First-principles data

Q: What does HSE give for Be2Cd3STe4 (Imm2, No. 44)?
A: The mean shortest distance from Cd to any other atom is 2.737 Å.